CaYMg14 (space group P-6m2) by r²SCAN => spectral width of the hyperbolic regime 0.00 eV, mean interband ε″ (800–2500 nm) 69
tetragonal Ca4In3Sn (space group P4/mmm) by r²SCAN => spectral width of the hyperbolic regime 0.00 eV, mean interband ε″ (800–2500 nm) 22
orthorhombic AsLa2PPd6 (space group Pmmn) by r²SCAN => spectral width of the hyperbolic regime 0.00 eV, mean interband ε″ (800–2500 nm) 27
tetragonal AlMnZn2 (space group P4/mmm) by r²SCAN => spectral width of the hyperbolic regime 0.00 eV, mean interband ε″ (800–2500 nm) 17